* amorphous WO3 with 4.1 OH per nm² (a model of tungsten's native oxide), reaction C5H13O3Si* + H* → C5H14O3Si at a full inhibitor layer of trimethoxy(propyl)silane (bound by Si(nPr)(OMe)3 + H* → SiC5H13O2* + CH4O; 2.0 per nm²), 1.46 nm² cell: transition-state theory on optB88-vdW//r2SCAN+rVV10 (remark: r2SCAN+rVV10 missed its lab check on layers' densities and losses; one patch of a glass that a learned potential made; other bonds change too; the reference surface relaxed to a lower form) Arrhenius activation energy of desorption of the gaseous product (250 °C) 1.91 eV, log10 of the rate constant of desorption of the gaseous product in s⁻¹ (250 °C) 2.0
* a-Al2O3 with an OH site density of 7.2 sites/nm², reaction O-H* + MoCl5 → O-MoCl4* + HCl at a full inhibitor layer of FC6H4NH2 (bound by FC6H4NH2 + OH* → C6H5NF* + H2O; 3.6 per nm²), 1.11 nm² cell, gas at 10 Pa: transition-state theory on optB88-vdW//r2SCAN+rVV10 (remark: not checked against measurements; from a constrained structure, not a true saddle; one patch of a glass that a learned potential made; the adsorbed precursor is ionized, so this holds only at about one per cell; the slab has a lower form; with estimated vibrations) log10 of the rate constant of the reaction from the adsorbed state in s⁻¹ (400 °C) -1.6
* 4H-SiC(0001), with one OH on each top Si atom, reaction O-H* + Ru(dmbd)(CO)3 → O-Ru(CO)3(dmbd·H)* (Ru(dmbd)(CO)3 = tricarbonyl(2,3-dimethylbutadiene)ruthenium), 0.98 nm² cell, gas at 10 Pa: transition-state theory on ωB97M-V//r2SCAN+rVV10 (remark: r2SCAN+rVV10 missed its lab check on sticking probabilities; on the hexagonally stacked one of this polytype's two terraces; with estimated vibrations) log10 of the rate constant of the reaction from the adsorbed state in s⁻¹ (250 °C) -9.3
* β-Si3N4(0001) with 6.0 OH and 6.0 NH per nm², carrying the product of O-H* + Ru(dmpd)2 → O-Ru(dmpd)* + Hdmpd, reaction Ru(dmpd)* + H2 → RuH* + Hdmpd, 1.50 nm² cell: ωB97M-V//r2SCAN+rVV10 (remark: not checked against measurements; the precursor's own reaction is doubtful; the slab has a lower form) reaction energy (from the separated reactants to the adsorbed products) -0.10 eV, reaction energy (from the separated reactants to the separated products) 2.39 eV, reaction energy (from the separated reactants to the separated products, with the surface annealed) 1.94 eV, desorption energy of the gaseous product 2.48 eV
* bare Cu(110) surface, bis(ethylcyclopentadienyl)ruthenium adsorbed, 1.08 nm² cell: transition-state theory on optB88-vdW//r2SCAN+rVV10 (remark: not checked against measurements; crowded by its periodic images) Arrhenius activation energy of molecular desorption (250 °C) 1.02 eV, log10 of the rate constant of molecular desorption in s⁻¹ (150 °C) 4.9, log10 of the rate constant of molecular desorption in s⁻¹ (250 °C) 7.3, log10 of the rate constant of molecular desorption in s⁻¹ (350 °C) 8.8, log10 of the rate constant of molecular desorption in s⁻¹ (450 °C) 9.9
* ZnO(0001) (wurtzite, hydroxylated, bridging OH 5.6/nm²), bis(cyclopentadienyl)ruthenium adsorbed, 1.08 nm² cell, gas at 10 Pa: transition-state theory on ωB97M-V//r2SCAN+rVV10 (remark: not checked against measurements; the polar slab has an unscreened field) log10 of the equilibrium fractional coverage by the intact molecule, ignoring reactions (250 °C) -5.0
* bare W(110) surface, tetrakis(dimethylamido)molybdenum adsorbed on a full inhibitor layer of butanethiol (bound by BuSH → C4H9S* + ½ H2; 6.1 per nm²), 1.48 nm² cell: transition-state theory on optB88-vdW//r2SCAN+rVV10 (remark: not checked against measurements; with estimated vibrations) log10 of the rate constant of molecular desorption in s⁻¹ (150 °C) 12.6
* Si0.5Ge0.5(100) surface in which each Si–Ge dimer has OH on Si and H on Ge, with the OH alternating between the two sides of the row, reaction Ge-H* + Ru(EtCp)2 → Ge-Ru(EtCp)* + EtCpH (Ru(EtCp)2 = bis(ethylcyclopentadienyl)ruthenium) at a full inhibitor layer of (dimethylamino)trimethylsilane (bound by SiMe3(NMe2) + H* → SiC3H9* + C2H7N; 3.3 per nm²), 1.22 nm² cell: ωB97M-V//r2SCAN+rVV10 (remark: not checked against measurements; a structure isn't fully relaxed; from a constrained structure, not a true saddle; one random arrangement of the alloy) transition-state energy (relative to the separated reactants) 6.02 eV, activation barrier (from the adsorbed state) 6.67 eV
* bare Mo(110), MoCl5 adsorbed on a full inhibitor layer of iodoethane (bound by EtI → C2H5* + I*; 2.6 per nm²), less one molecule per cell,, 1.54 nm² cell, gas at 10 Pa: transition-state theory on r2SCAN+rVV10 (remark: not checked against measurements; the inhibitors move aside, over an unknown barrier; with estimated vibrations) log10 of the equilibrium fractional coverage by the intact molecule, ignoring reactions (400 °C) 0.0
* a-HfO2 with an OH site density of 6.7 sites/nm², reaction O-H* + Hf(NEtMe)4 → O-Hf(NEtMe)3* + HNEtMe (Hf(NEtMe)4 = tetrakis(ethylmethylamido)hafnium), 1.19 nm² cell: r2SCAN+rVV10 (remark: one patch of a glass that a learned potential made) Bader charge of the reacting O atom at the transition state -1.36 e, Bader charge of the reacting H atom at the transition state 0.57 e, Bader charge of the reacting Hf atom at the transition state 2.52 e, Bader charge of the reacting N atom at the transition state -1.23 e
* hydroxylated α-cristobalite SiO2(101) (4.9 single silanols/nm²), reaction O-H* + Mo(PhEt)2 → O-Mo(PhEt)(PhEt·H)* (Mo(PhEt)2 = bis(ethylbenzene)molybdenum), 1.63 nm² cell, gas at 10 Pa: transition-state theory on HSE06-D3(BJ)//r2SCAN+rVV10 (remark: r2SCAN+rVV10 missed its lab check on sticking probabilities; a lower path may exist; the product can fall back, so it assumes a further step that takes 1 s) log10 of the net rate per site in s⁻¹, ignoring competing reactions (150 °C) -10.8, log10 of the net rate per site in s⁻¹, ignoring competing reactions (250 °C) -11.7, log10 of the net rate per site in s⁻¹, ignoring competing reactions (350 °C) -12.4, log10 of the net rate per site in s⁻¹, ignoring competing reactions (450 °C) -12.8
* bare Ru(0001) surface, reaction C4H11O3Si* + H2O → Si(nBu)(OH)3 + OH* at a full inhibitor layer of butyltrihydroxysilane (bound by Si(nBu)(OH)3 → SiC4H11O3* + ½ H2; 5.1 per nm²), 1.57 nm² cell: optB88-vdW//r2SCAN+rVV10 (remark: r2SCAN+rVV10 missed its lab check on layers' densities and losses) reaction energy (from the separated reactants to the separated products) 1.16 eV
* bare TiC(100), reaction RuO4 → RuO3* + O*, 1.21 nm² cell: optB88-vdW//r2SCAN+rVV10 (remark: not checked against measurements) reaction energy (from the separated reactants to the adsorbed products) -4.73 eV
* bare TiN(100), reaction Ru(chd)(CO)3 → Ru(chd)(CO)2* + CO* (Ru(chd)(CO)3 = tricarbonyl(1,3-cyclohexadiene)ruthenium) at a full inhibitor layer of trimethoxy(propyl)silane (bound by Si(nPr)(OMe)3 → SiC5H13O2* + CH3O*; 1.7 per nm²), less one molecule per cell,, 1.78 nm² cell: rev-vdW-DF2//r2SCAN+rVV10 (remark: not checked against measurements) transition-state energy (relative to the separated reactants) 0.02 eV, activation barrier (from the adsorbed state) 0.66 eV, shift of the transition-state energy by the inhibitor (inhibited less uninhibited surface, each at its best site) 0.48 eV, reaction energy (from the separated reactants to the adsorbed products) -0.38 eV
* OH/H2O-terminated GaN(0001), with OH on 3/4 and H2O on 1/4 of the topmost Ga atoms, reaction O-H* + Ru(tmm)(CO)3 → O-Ru(CO)3(tmm·H)* (Ru(tmm)(CO)3 = tricarbonyl(trimethylenemethane)ruthenium), 1.05 nm² cell: optB88-vdW//r2SCAN+rVV10 (remark: r2SCAN+rVV10 missed its lab check on barriers; other bonds change too; the polar slab has an unscreened field; the slab has a lower form) activation barrier (from the adsorbed state) 1.28 eV, transition-state energy (relative to the separated reactants) 0.67 eV
* OH-terminated wz-CoO(0001), 5.7 bridge-bonded OH per nm², a model for cobalt's native oxide, reaction Ru(tmm)(CO)3 → C7H5O3Ru* + H* (by C-H scission, and then H2O leaves to the gas; Ru(tmm)(CO)3 = tricarbonyl(trimethylenemethane)ruthenium) at a full inhibitor layer of aniline (bound by aniline + OH* → C6H6N* + H2O; 3.6 per nm²), 1.40 nm² cell: HSE06-D3(BJ)//r2SCAN+rVV10 (remark: not checked against measurements; from a constrained structure, not a true saddle) transition-state energy (relative to the separated reactants) 1.42 eV, activation barrier (from the adsorbed state) 2.10 eV, shift of the transition-state energy by the inhibitor (inhibited less uninhibited surface, each at its best site) 1.15 eV